We ran r2SCAN + transition-state theory with r2SCAN vibrations on LiAl3 [Pm-3m] (0.2 at% Al above stoichiometry) (remark: this method missed its lab check on diffusion in compounds; a lower path may exist) and found that its Arrhenius activation energy of the Li net-transport diffusion coefficient (not the tracer one) at 300 °C is 1.96 eV, its log₁₀(D / cm² s⁻¹) for net Li transport at 100 °C (non-tracer) is -25.9, its log₁₀(D / cm² s⁻¹) for net Li transport at 300 °C (non-tracer) is -17.1, its log₁₀(D / cm² s⁻¹) for net Li transport at 400 °C (non-tracer) is -14.5, its D_0 of Li for net transport (not tracer diffusion) is 1 cm²/s and its activation volume for net-transport (non-tracer) diffusion of Li is 1.04 atomic volumes.